Calculated properties

r2SCAN predicts that the (110) surface of CoNiZn2 (Fm-3m) (8.0 Å film) (remark: doubtful) has a work function Φ of 4.56 eV.